DFT results

orthorhombic ZrTiSi2 (Pmn21), (100)-oriented surface, t_film = 7.4 Å by PW91 (remark: doubtful: it includes the strain energy of another functional's geometry) -> surface energy 1.80 J/m2
tetragonal niobium diarsenide (NbAs2) (I4/mmm), (110)-oriented surface, t_film = 4.8 Å by PBEsol -> surface energy 1.06 J/m2
orthorhombic TaMo (Cmmm), (010)-oriented surface, t_film = 13.8 Å by PBEsol -> surface energy 2.80 J/m2
monoclinic Si2CGe (Cm), (010)-oriented surface, t_film = 6.9 Å by PET-OMat-S (machine-learned potential) -> surface energy 0.76 J/m2